Calculated properties

r²SCAN gives SrV2O6 in Pnma an elongation of the equilibrium crystal habit of 1.09, a flatness of the Wulff construction of 1.01, a surface area fraction of the dominant form on the equilibrium crystal shape of 28 %, an area-averaged γ of the equilibrium crystal shape (ECS) of 0.60 J m⁻², a formation energy of a 5 nm nanoparticle of -2.759 eV atom⁻¹ and an equilibrium crystal shape (ECS) sphericity Ψ of 0.91. r²SCAN predicts that Y2C3 in I-43d has an elongation of the equilibrium crystal habit of 1, a flatness of the Wulff construction of 1, an area-averaged γ of the equilibrium crystal shape (ECS) of 1.14 J m⁻², a formation energy of a 5 nm nanoparticle of -0.270 eV atom⁻¹ and an equilibrium crystal shape (ECS) sphericity Ψ of 0.96. r2SCAN+rVV10 predicts that eta′-Cu6Sn5 has an elongation of the equilibrium crystal habit of 1.03, a flatness of the Wulff construction of 1.02, a surface area fraction of the dominant form on the equilibrium crystal shape of 12 %, an area-averaged γ of the equilibrium crystal shape (ECS) of 1.09 J m⁻², a formation energy of a 5 nm nanoparticle of 0.139 eV atom⁻¹ and an equilibrium crystal shape (ECS) sphericity Ψ of 0.97. r²SCAN gives KNa2LaPd6B2 in R3m an elongation of the equilibrium crystal habit of 1, a flatness of the Wulff construction of 2.12, a surface area fraction of the dominant form on the equilibrium crystal shape of 44 %, an area-averaged γ of the equilibrium crystal shape (ECS) of 0.64 J m⁻², a formation energy of a 5 nm nanoparticle of -0.306 eV atom⁻¹ and an equilibrium crystal shape (ECS) sphericity Ψ of 0.85. r2SCAN+rVV10 gives MgIn2Te4 in R-3m an elongation of the equilibrium crystal habit of 1, a flatness of the Wulff construction of 3.04, a surface area fraction of the dominant form on the equilibrium crystal shape of 63 %, an area-averaged γ of the equilibrium crystal shape (ECS) of 0.23 J m⁻² and a formation energy of a 5 nm nanoparticle of -0.515 eV atom⁻¹. r²SCAN predicts that Hf3GaC2 in P6_3/mmc has an elongation of the equilibrium crystal habit of 1.14, a flatness of the Wulff construction of 1, a surface area fraction of the dominant form on the equilibrium crystal shape of 46 %, an area-averaged γ of the equilibrium crystal shape (ECS) of 2.26 J m⁻², a formation energy of a 5 nm nanoparticle of -0.679 eV atom⁻¹ and an equilibrium crystal shape (ECS) sphericity Ψ of 0.92. r²SCAN gives Zr6In4C3H2 in P-3m1 an elongation of the equilibrium crystal habit of 1, a flatness of the Wulff construction of 1.84, a surface area fraction of the dominant form on the equilibrium crystal shape of 49 %, an area-averaged γ of the equilibrium crystal shape (ECS) of 1.13 J m⁻², a formation energy of a 5 nm nanoparticle of -0.554 eV atom⁻¹ and an equilibrium crystal shape (ECS) sphericity Ψ of 0.81. r²SCAN gives Ta9S5 in Aem2 an elongation of the equilibrium crystal habit of 1.75, a flatness of the Wulff construction of 5.4, a surface area fraction of the dominant form on the equilibrium crystal shape of 78 %, an area-averaged γ of the equilibrium crystal shape (ECS) of 0.42 J m⁻², a formation energy of a 5 nm nanoparticle of -0.646 eV atom⁻¹ and an equilibrium crystal shape (ECS) sphericity Ψ of 0.51. r²SCAN gives Hf7TeO16 in Pc an elongation of the equilibrium crystal habit of 1.06 and a surface area fraction of the dominant form on the equilibrium crystal shape of 72 %. r²SCAN gives La3Co4Si2B2Br in P4/mmm an elongation of the equilibrium crystal habit of 1, a flatness of the Wulff construction of 5.32, a surface area fraction of the dominant form on the equilibrium crystal shape of 73 %, an area-averaged γ of the equilibrium crystal shape (ECS) of 0.56 J m⁻², a formation energy of a 5 nm nanoparticle of -0.576 eV atom⁻¹ and an equilibrium crystal shape (ECS) sphericity Ψ of 0.61. r²SCAN predicts that hexagonal Ti5Si3 has an elongation of the equilibrium crystal habit of 1, a flatness of the Wulff construction of 1.15, a surface area fraction of the dominant form on the equilibrium crystal shape of 33 %, an area-averaged γ of the equilibrium crystal shape (ECS) of 2.27 J m⁻², a formation energy of a 5 nm nanoparticle of -0.533 eV atom⁻¹ and an equilibrium crystal shape (ECS) sphericity Ψ of 0.97. r2SCAN+rVV10 gives CdAl in P-3m1 an elongation of the equilibrium crystal habit of 1, a flatness of the Wulff construction of 1.64, a surface area fraction of the dominant form on the equilibrium crystal shape of 39 %, an area-averaged γ of the equilibrium crystal shape (ECS) of 0.70 J m⁻², a formation energy of a 5 nm nanoparticle of 0.154 eV atom⁻¹ and an equilibrium crystal shape (ECS) sphericity Ψ of 0.87.